gas-phase dissociative electron attachment e⁻ + BCl2(NHtBu) → BCl2 + NHtBu⁻ by ωB97M-V//ωB97X-D3(BJ) (remark: not checked against measurements) → thermochemical threshold energy at 0 K 4.91 eV
electron-induced heterolytic cleavage GaCl3(NH3) → GaCl2(NH3)⁺ + Cl⁻ in the gas phase by CCSD(T)//ωB97X-D3(BJ) (remark: not checked against measurements) → thermochemical threshold energy at 0 K 7.63 eV
dipolar dissociation (DD) channel e⁻ + RuCl3(OH) → [OH]⁻ + [RuCl3]⁺ + e⁻ (gas phase) by ωB97M-V//ωB97X-D3(BJ) (remark: not checked against measurements) → thermochemical threshold energy at 0 K 10.58 eV
process ZrClBr3(g) + e⁻ → ZrClBr2(g) + Br⁺(g) + 2e⁻ by PBE0-D3(BJ)//ωB97X-D3(BJ) (remark: not checked against measurements) → thermochemical threshold energy at 0 K 15.95 eV
the gas-phase dissociative ionization e⁻ + AlF3(thf) → AlF3⁺ + THF + 2 e⁻, thf: tetrahydrofuran by PBE0-D3(BJ)//ωB97X-D3(BJ) (remark: not checked against measurements) → thermochemical threshold energy at 0 K 15.60 eV
polar dissociation of an isolated IrI(CO)3 molecule to IrI(CO)2⁻ and CO⁺ by electron impact by CCSD(T)//ωB97X-D3(BJ) (remark: not checked against measurements) → thermochemical threshold energy at 0 K 13.27 eV
gas-phase dissociative ionization e⁻ + GaH2(NEtMe) → GaH2 + NEtMe⁺ (rearranged) + 2 e⁻ by r2SCAN-D4//ωB97X-D3(BJ) (remark: not checked against measurements) → thermochemical threshold energy at 0 K 8.55 eV
gas-phase electron-impact dissociative ionization BH(AsH3) + e⁻ → AsH3⁺ + BH + 2e⁻ by PBE0-D3(BJ)//ωB97X-D3(BJ) (remark: not checked against measurements; a ground state's spin is unsure; a species has a lower, rearranged form; the neutral has a lower form) → thermochemical threshold energy at 0 K 10.53 eV